Calculated properties

Compound; Case; Theory; Remark; Result
amorphous InGaZnO4; "In atom (bonded to 5 O and 1 H; to 6 O without the defect; 2.13 Å from the defect) at an O vacancy holding one H (charge +1; as H on metal; the missing O was bonded to 2 In, 1 Ga and 1 Zn; nearest metals Ga at 1.7 Å, In at 2.4 Å, Zn at 2.6 Å, In at 2.8 Å and Zn at 3.2 Å)"; LAK on r²SCAN geometries; "such values missed their lab check, which had only other elements; a learned potential made the glass"; ¹¹⁵In NQCC (C_Q) 197 MHz
amorphous In-Ga-Zn-O (In:Ga:Zn = 1:1:2); "In atom (bonded to 6 O; 3.56 Å from the defect) at an O vacancy holding one H (charge -1; as H on metal; the missing O was bonded to 3 In and 1 Zn; nearest metals Zn at 1.9 Å, In at 2.2 Å, In at 2.6 Å, In at 3.1 Å and Zn at 3.7 Å)"; HSE06 on r²SCAN geometries; "such values missed their lab check, which had only other elements; a learned potential made the glass; metals trap two of the electrons, and in HSE06 such forms are almost never as stable as charge +1; includes a lasting rearrangement of the glass"; ¹¹⁵In NQCC (C_Q) 134 MHz
amorphous In-Ga-Zn-O (In:Ga:Zn = 4:1:1); In atom (bonded to 5 O at 2.07 to 2.23 Å), quenched, defect-free, sample ID 4; LAK on r²SCAN geometries; "such values missed their lab check, which had only other elements; a learned potential made the glass"; ¹¹⁵In NQCC (C_Q) 339 MHz
amorphous In-Ga-Zn-O (In:Ga:Zn = 5:1:6); "In atom (bonded to 5 O; 2.79 Å from the defect) at an O vacancy holding two H (charge +2; as one H on metal and a hydroxyl; the missing O was bonded to 1 In, 1 Ga and 1 Zn; nearest metals Zn at 1.7 Å, Ga at 2.0 Å, In at 2.8 Å, Zn at 3.3 Å and Zn at 3.3 Å)"; HSE06 on r²SCAN geometries; "such values missed their lab check, which had only other elements; a learned potential made the glass"; ¹¹⁵In NQCC (C_Q) 254 MHz
In-Ga-O in the amorphous phase (In:Ga at. ratio 1:2); "In atom (bonded to 6 O; 3.98 Å from the defect) at interstitial H (charge +1; as a hydroxyl; nearest metals Ga at 2.3 Å, In at 2.5 Å, Ga at 2.7 Å, Ga at 2.8 Å and In at 3.1 Å)"; LAK on r²SCAN geometries; "such values missed their lab check, which had only other elements; a learned potential made the glass"; ¹¹⁵In NQCC (C_Q) -357 MHz
amorphous In-Ga-Zn oxide (In:Ga:Zn = 3:1:2); "In atom (bonded to 5 O and 1 H; to 6 O without the defect; 2.29 Å from the defect) at an O vacancy holding one H (charge +1; as H on metal; the missing O was bonded to 2 In and 1 Ga; nearest metals In at 2.0 Å, In at 2.4 Å, Ga at 2.4 Å, Ga at 3.2 Å and Zn at 3.5 Å)"; HSE06 on r²SCAN geometries; "such values missed their lab check, which had only other elements; a learned potential made the glass"; ¹¹⁵In NQCC (C_Q) -250 MHz
amorphous In-Ga oxide (In:Ga = 2:1); "In atom (with a share of the trapped electrons; neighbours O at 2.08, 2.10 and 2.12 Å; nearest metal In at 2.90 Å; 3.64 Å from the defect) at interstitial H (charge -1; as a hydroxyl; nearest metals Ga at 2.3 Å, In at 2.6 Å, Ga at 2.7 Å, In at 3.0 Å and Ga at 3.5 Å)"; LAK on r²SCAN geometries; "such values missed their lab check, which had only other elements; a learned potential made the glass; it may ionize in a larger cell; metals trap two of the electrons, and in HSE06 such forms are almost never as stable as charge +1; includes a lasting rearrangement of the glass"; "¹¹⁵In NQCC (C_Q) 201 MHz; EFG asymmetry parameter η 0.53"
amorphous In-Ga oxide (In:Ga = 3:1); "In atom (with a share of the trapped electrons; neighbours O at 2.19, 2.20, 2.27, 2.42 and 2.44 Å; nearest metal In at 2.97 Å; 2.66 Å from the defect) at interstitial H (charge -1; as a hydroxyl; nearest metals In at 2.5 Å, In at 2.7 Å, In at 2.7 Å, In at 2.7 Å and In at 2.8 Å)"; LAK on r²SCAN geometries; "such values missed their lab check, which had only other elements; a learned potential made the glass; it may ionize in a larger cell; metals trap two of the electrons, and in HSE06 such forms are almost never as stable as charge +1"; "¹¹⁵In NQCC (C_Q) -226 MHz; EFG asymmetry parameter η 0.34"
In-Zn-O in the amorphous phase (In:Zn at. ratio 1:3); In atom (bonded to 5 O at 2.08 to 2.21 Å), quenched, defect-free, sample ID 3; r²SCAN; "such values missed their lab check, which had only other elements; a learned potential made the glass; the sign means little, as η is near 1"; "¹¹⁵In NQCC (C_Q) 153 MHz; EFG asymmetry parameter η 0.99"
In-Zn-O in the amorphous phase (In:Zn at. ratio 5:1); "In atom (bonded to 6 O; 3.92 Å from the defect) at an O vacancy holding one H (charge -1; as H on metal; the missing O was bonded to 3 In; nearest metals In at 1.9 Å, In at 2.0 Å, In at 2.4 Å, In at 2.7 Å and Zn at 4.0 Å)"; LAK on r²SCAN geometries; "such values missed their lab check, which had only other elements; a learned potential made the glass; the structure isn't a minimum in HSE06; it may ionize in a larger cell; metals trap two of the electrons, and in HSE06 such forms are almost never as stable as charge +1"; ¹¹⁵In NQCC (C_Q) 137 MHz
amorphous In-Ga-Zn-O (In:Ga:Zn = 4:2:3); In atom (bonded to 5 O at 2.07 to 2.30 Å), quenched, defect-free, sample ID 5; HSE06 on r²SCAN geometries; "such values missed their lab check, which had only other elements; a learned potential made the glass"; ¹¹⁵In NQCC (C_Q) 323 MHz
amorphous In-Ga-Zn-O (In:Ga:Zn = 2:3:1); "In atom (bonded to 5 O; to 6 O without the defect; 2.26 Å from the defect) at an O vacancy (charge 0; the missing O was bonded to 1 In and 2 Ga; nearest metals Ga at 1.5 Å, Ga at 1.5 Å, In at 2.3 Å, Ga at 2.7 Å and Ga at 3.5 Å)"; r²SCAN; "such values missed their lab check, which had only other elements; a learned potential made the glass"; "¹¹⁵In NQCC (C_Q) 357 MHz; EFG asymmetry parameter η 0.14"